zinc blende GaN with Gd on 8.33% of the cation sites (stress-free, one quasi-random Ga44Gd4N48 cell) was studied in PBEsol (remark: not checked against measurements), where its energy difference from the wurtzite phase, E − E_wurtzite equals 21.0 meV per formula unit.

Interstitial N (N(i)) in cubic BAs (charge -1, no free-carrier scattering) was studied in HSE06 (partly with r2SCAN force constants) + T-matrix and Boltzmann transport (remark: the same calculation in r2SCAN missed its lab check on dopants that give free carriers; from a small supercell, whose images affect the defect strongly; rough, as an atom is too loosely held to be harmonic; rough, as it relaxed to another structure than r2SCAN's; that move may be an artifact of one k-point; rough, as its distortion may be an artifact of one k-point), where its κ_ph (T = 300 K, n_def = 1 × 10¹⁷ cm⁻³) equals 1600 W/m·K, its 300 K lattice thermal conductivity at a defect density of 1E18 cm-3 equals 1420 W/m·K, its phonon thermal conductivity at 300 K and a defect density of 1 × 10¹⁹ cm⁻³ equals 739 W/m·K, its lattice thermal conductivity κ_L (300 K, 1e20 defects/cm³) equals 207 W/m·K and its lattice thermal conductivity κ_L (300 K, 1e21 defects/cm³) equals 74.6 W/m·K.

Within ωB97M-V with measured sublimation enthalpies and rev-vdW-DF2's formation energy of the solid, the reaction Co(acac)3(g) + 1/2 Si2H6(g) → CoSi(s) + 9/4 CH3CHCHC(CH3)O(g) + 15/4 CO(g) + 3 H2(g) (acac: acetylacetonate) (remark: this method missed its lab check) is found to have a heat of reaction at 298 K (ΔH) of 2.73 eV.

MoSi2 (C11b) (211) twin boundary with P on Mo sites (substituting for Mo 1.1 Å from the boundary plane, one solute atom per 0.85 nm²) was studied in r2SCAN (remark: not checked against measurements; the solute relaxes over 1 Å off that site), where its E_seg relative to a substitutional site in bulk MoSi2 (negative if bound) equals -2.54 eV.

Within LAK on r2SCAN geometries, an O atom (bonded to 1 In and 2 Ga; 2.84 Å from the defect) at an O vacancy holding two H (charge +2; as one H on metal and a hydroxyl; the missing O was bonded to 2 In, 1 Ga and 1 Zn; nearest metals Ga at 1.8 Å, In at 2.2 Å, Zn at 2.5 Å, In at 2.5 Å and In at 3.6 Å) in amorphous In-Ga-Zn oxide (In:Ga:Zn = 2:3:1) (remark: such values missed their lab check; a learned potential made the glass) is found to have a ¹⁷O quadrupolar coupling constant C_Q of 5.27 MHz.

wurtzite GaN with Dy on 16.7% of the cation sites (stress-free, one quasi-random Ga40Dy8N48 cell, lowest unconstrained path found for polarization reversal in 48 formula units) was studied in r2SCAN+rVV10 (remark: not checked against measurements), where its ferroelectric switching barrier equals 92.9 meV per formula unit.

perovskite-type SrHfO3 in which magnesium replaces 1 of the hafnium atoms and lanthanum replaces 2 of the strontium atoms in 8 formula units (lowest arrangement found, stress-free, space group P1, pseudocubic axes a ≤ b ≤ c) was studied in LDA (remark: the same calculation in r2SCAN+rVV10 missed its lab check), where its a-axis soft-mode frequency equals 140 cm⁻¹, its soft-mode frequency ω_s in the b direction equals 151 cm⁻¹, its soft-mode frequency along the c axis equals 232 cm⁻¹, its relative contribution of the soft mode to the lattice dielectric constant along a equals 0.11, its soft-mode dielectric strength normalised to the sum over all polar phonons (E ∥ b) equals 0.11 and its proportion of the ionic dielectric response along c arising from the soft phonon equals 0.08.

Ge (Fd-3m) with N on 1.85% of the Ge sites (8.1×10²⁰ cm⁻³) (periodic array of neutral dopants, at the undoped r2SCAN lattice, no spin-orbit coupling, conduction band edge taken at L) was studied in LAK on r2SCAN geometries (remark: not checked against measurements), where its shift of the valence band maximum on doping, referenced to the host atomic cores equals -0.062 eV, its Bloch character retained by the valence band edge equals 93 % and its percentage contribution of nitrogen to the valence band maximum (VBM) equals 1.6 %.

the reaction cyclo[CH2CH2CH2CH2CH2]* → cyclo[CH2CH2CH2CH2CH]* + H* on Mo(110) was studied in RPBE//rev-vdW-DF2 (remark: not checked against measurements), where its Δ_rE for separately adsorbed species equals -0.23 eV.

Within BEEF-vdW on rev-vdW-DF2 geometries, an ordered monolayer of the phosphonic acid C4H11O3P (R-PO(OH)2 → RPO3H* + H*, R = butyl, H* on a surface anion) on (001) face of bare monoclinic WO3 (remark: not checked against measurements; a small difference, which magnifies errors; at one density or more, protons moved, so the layer isn't quite the equation's product) is found to have a reaction energy ΔE_r per molecule inserted into the monolayer (from 1.84 to 3.69 molecules/nm², negative if downhill) of -1.2 eV.

Within r2SCAN+rVV10, a C atom (in C9H10O2Ru; bonded to 2 H, C and Ru) of reacted RuCpEt(CO)2 (inserted into a surface Si-N bond) on a-Si3N4 with 4.3 NH2/nm² and 4.3 NH/nm² (coverage 0.86 per nm²) (remark: one small patch, and a learned potential made the glass; the surface is metastable, as it has a lower form; other products may be lower) is found to have a bond length d(C-H) of 1.09 Å, a carbon–carbon bond length of 1.52 Å, a bond length d(C-Ru) of 2.14 Å and a height relative to the topmost heavy atom of the surface before adsorption of 2.4 Å.

ZnMe2 adsorbed on Ru(0001), with a quarter layer of O in hcp hollows (2×2) (coverage 0.99 per nm², reacted: split into ZnCH3 (on Ru) and CH3 (on Ru), 1 Zn-C bond opened) was studied in vdW-DF2 (remark: not checked against measurements; other products may be lower), where its adsorption energy with surface reaction, referenced to the gas-phase molecule (exothermic negative) equals -1.07 eV.

Within ωB97X-D3(BJ), the gas-phase ligand exchange WCl5 + Zn(C2H5)2 → W(C2H5)Cl4 + Zn(C2H5)Cl is found to have a Δ_rS(298 K, 1 bar) of 0.8 J/(mol K) and a zero-point energy correction to the reaction enthalpy of 3.4 kJ mol⁻¹.

A Ta atom (in CH3Cl3Ta; bonded to C and 3 Cl, and to 2 O of the surface) of the adsorbed product of the step O-TaCl4* + AlMe3 → O-TaMeCl3* + AlMe2Cl (earlier: TaCl5 binds at O-H and loses Cl as HCl) on α-cristobalite SiO2(101) with 4.9 single silanols per nm² (coverage 0.61 per nm²) was studied in r2SCAN ΔSCF on r2SCAN+rVV10 geometries (remark: its lab check passed, but had no case like this; its calibration, in a metal, may not carry over; the product may have lower forms; less sure for a transition metal in a compound), where its E_B(Ta 4f7/2) (adsorbate-free surface E_vac = 0, calibrated to one experimental line) equals 32.83 eV.

Within transition-state theory on rev-vdW-DF2//r2SCAN+rVV10, MoO2Cl2 adsorbed on a full inhibitor layer of butylphosphonic acid (bound by BuPO3H2 + OH* → PC4H10O3* + H2O; 3.4 per nm²) on amorphous MoO3, OH coverage 4.1 nm⁻² (native MoOx model) (1.46 nm² cell, gas at 10 Pa) (remark: not checked against measurements; one patch of a glass that a learned potential made; with estimated vibrations) is found to have a base-10 logarithm of the equilibrium fractional coverage of the intact adsorbate at 400 °C, without reactions of -10.2.

gaseous HfCpCl3 (name: trichloro(cyclopentadienyl)hafnium) was studied in binary-encounter-Bethe (BEB) theory on Hartree-Fock orbitals with an ωB97M-V threshold (remark: not checked against measurements; Hartree-Fock's electronic state may differ from DFT's), where its electron-impact total ionization cross section (TICS) at 70 eV equals 22.5 Å², its electron-impact total ionization cross section (TICS) at 100 eV equals 21.9 Å², its electron-impact total ionization cross section (TICS) at 200 eV equals 17.2 Å², its electron-impact total ionization cross section (TICS) at 500 eV equals 10.0 Å² and its electron-impact total ionization cross section (TICS) at 1000 eV equals 6.08 Å².

Within HSE06 on r2SCAN geometries, a hydroxyl's H at interstitial H (charge +1) in amorphous In-Ga-Zn oxide (In:Ga:Zn = 3:2:1) (remark: such values missed their lab check, which had only other elements; a learned potential made the glass; some sites include a lasting rearrangement of the glass) is found to have an average absolute value of C_Q(²H) across 8 sites of 0.242 MHz, a smallest absolute ²H quadrupole coupling constant C_Q among 8 sites of 0.152 MHz, a max abs(C_Q) for ²H over 8 sites of 0.284 MHz and a 1σ width of the distribution of ²H quadrupolar coupling (C_Q) magnitudes over 8 sites of 0.040 MHz.

LiRhAl2 (Fm-3m, No. 225) was studied in r2SCAN + Boltzmann transport with electron-phonon scattering (remark: this method missed its lab check), where its phonon-limited electrical resistivity at 295 K equals 8.57 μΩ-cm and its EMFP at 295 K (ρλ product / phonon-limited resistivity) equals 9.77 nm.

an m-ZrO2 (010) slab in vacuum (P21/c, 6 cation layers) (with 1 HCl taken up on each face per 27 Å² cell) was studied in one-shot HSE06 on r2SCAN+rVV10 orbitals and geometries (remark: not checked against measurements; sensitive to the arrangement of H; the k-mesh can miss a band edge), where its ionisation energy (mean of both faces) equals 8.72 eV, its mean electron affinity of the two faces equals 3.64 eV and its calculated electronic band gap (counting any surface states) equals 5.08 eV.

Within r2SCAN+rVV10, Ti_4 cluster on monolayer WSe2 (lowest form found, unreacted with the surface) (remark: this method missed its lab check; rests on an intact structure that is metastable against reacting with the surface) is found to have a dissociation energy for loss of one atom as an isolated adatom of 1.51 eV.

The initial uptake of tricarbonyl(trimethylenemethane)ruthenium after the inhibitor aniline (100 Pa; a full layer wherever it stays) on bare NiSi(010), in the setting Pnma, whose b is the shortest axis versus amorphous SiO2 with 4.1 OH per nm² (precursor at 10 Pa) was studied in transition-state theory on r2SCAN+rVV10 (no better than guessing on published processes) (remark: this method missed its lab check on sticking probabilities; first steps on ideal surfaces, not a film's selectivity; one patch of a glass that a learned potential made; the limits are for a further step that takes 1 s or no time; the reference surface relaxed to a lower form; the slab has a lower form; this approach missed its lab check on selectivity; uptake on NiSi(010) is rough), where its lower bound of log10 of the NiSi(010)-to-SiO2 uptake-rate ratio at 150 °C equals -13.8, its lower bound of log10 of the NiSi(010)-to-SiO2 uptake-rate ratio at 250 °C equals -13.9, its lower bound of log10 of the NiSi(010)-to-SiO2 uptake-rate ratio at 350 °C equals -13.9, its upper limit of log10 of the uptake rate on NiSi(010) over that on SiO2 at 150 °C equals -3.1, its upper limit of log10 of the uptake rate on NiSi(010) over that on SiO2 at 250 °C equals -1.2 and its upper limit of log10 of the uptake rate on NiSi(010) over that on SiO2 at 350 °C equals 0.8.

Within r2SCAN, interstitial H in amorphous In-Ga-Zn oxide (In:Ga:Zn = 2:2:1) (mean over O sites bonded to 3 In) (remark: a learned potential made the glass; not checked against measurements) is found to have a relative site energy versus the average O site (q = +1) of -0.22 eV.

Within HSE06 on r2SCAN geometries, a Zn atom (neighbours O at 1.85, 1.90 and 2.00 Å; H at 1.81 Å; nearest metal Zn at 2.83 Å; 1.81 Å from the defect) at interstitial H (charge 0; as H on metal; nearest metals Zn at 1.8 Å, Zn at 1.8 Å, Zn at 2.1 Å, Zn at 2.4 Å and Ga at 3.0 Å) in amorphous 1:3:6 indium-gallium-zinc oxide (remark: a learned potential made the glass; the structure isn't a minimum in HSE06; this form is never the stable one in HSE06) is found to have a s-like net spin within the atom's PAW radius of -0.007 electrons, a p component of the local spin magnetization in the PAW sphere of 0.018 electrons and an on-site d spin population (PAW sphere) of 0.038 electrons.

Interstitial O in TiAlN2 (I41/amd) (most stable site, O takes a site of N and pushes that atom out, O next to 2 Al and 3 Ti and 1 N, host N displaced off the lattice sites) was studied in r2SCAN, where its ħω_min of the three O normal modes (frozen host) equals 52 meV, its O LVM energy (middle of 3 modes, fixed host) equals 55 meV and its ħω_max of the three O modes (fixed host) equals 69 meV.